Calculated properties

- VPt2S6 (space group R-3), FM ordering: HISS electronic DOS in a window of about ±0.4 eV centered on the Fermi energy 0.349 states/eV per atom, degree of spin polarisation around EF 21.14 %
- PbSn2S3 (space group P-3m1), [1-100] axis strained uniaxially by -0.75%: HSEsol computed Eg 0.00 eV
- La2NiO4 (space group I4/mmm): r2SCAN+rVV10 (remark: doubtful: it includes the strain energy of another functional's geometry) formation energy -3.09 eV/atom
- NaLiMoO4 (space group I-4): HSE formation energy -2.12 eV/atom
- Ta4OsFe3 (space group P4/mmm): GGA-PBEsol (remark: without LO-TO splitting) highest phonon wavenumber at q = 0 (without LO–TO splitting) 213 cm^-1
- ScMn2Ga4 (space group I4/mmm): GGA-PBEsol electronic DOS in a window of about ±0.2 eV centered on the Fermi energy 0.528 states/eV per atom, degree of spin polarisation around EF 14.77 %, shear modulus (VRH average) 67.36 GPa, Hill Young's modulus EH 169.8 GPa, second-order elastic constant C11 209.6 GPa, second-order elastic constant C12 99.65 GPa
- SnZnSe2 (space group P3m1): HSE06+D3(BJ) computed Eg 1.02 eV
- C4H12P10S8 (space group P-1): rVV10 directionally averaged hole effective mass (harmonic mean) 0.607 m_0, shear modulus (VRH average) 10.36 GPa, Hill Young's modulus EH 25.66 GPa, Poisson's ratio (Hill) 0.239